DFT results

The reaction Ru(EtCp)2 → C14H17Ru* + H* (by C-H scission; Ru(EtCp)2 = bis(ethylcyclopentadienyl)ruthenium) at a full inhibitor layer of (diethylamino)trimethylsilane (bound by SiMe3(NEt2) → SiC7H18N* + ½ H2; 1.9 per nm²), less one molecule per cell, on clean Ru(0001) surface (supercell area of 1.57 nm²) was studied in r²SCAN+rVV10 (remark: an unconfirmed saddle; the inhibitors move aside, over an unknown barrier), where its atoms-in-molecules (AIM) charge of the reacting Ru atom at the transition state equals 0.10 e, its atoms-in-molecules (AIM) charge of the reacting C atom at the transition state equals -0.26 e and its atoms-in-molecules (AIM) charge of the reacting H atom at the transition state equals -0.02 e. The reaction WF5* + H2 → WHF4* + HF on disordered RuO2 layer on Ru(0001), with 3.8 OH per nm² (a model of ruthenium's native oxide), carrying the product of WF6 → WF5* + F* (with further changes of bonds) (supercell area of 1.57 nm²) was studied in r²SCAN+rVV10 (remark: one patch of a glass that a learned potential made; the precursor's own reaction is doubtful), where its atoms-in-molecules (AIM) charge of the reacting Ru atom at the transition state equals 1.25 e, its atoms-in-molecules (AIM) charge of the reacting W atom at the transition state equals 3.13 e and its atoms-in-molecules (AIM) charge of the reacting F atom at the transition state equals -0.66 e.